Crystal	Space group	Case	experiment	Method	Result
rhombohedral ErTlTe2	#166	(0001) surface plane	-	the study of adsorption in HSE06 (starting from r²SCAN+rVV10's structures)	CO adsorption energy (HSE06) -0.06 eV
tetragonal copper aluminium ditelluride (CuAlTe2)	#122	-	density = 5.5 g/cm³ (chalcopyrite)	DFT (r2SCAN)	density ρ 5.24 g/cc; decomposition energy ΔEd (compound minus competing phases) -37 meV/atom; atomisation energy per atom 3.43 eV per atom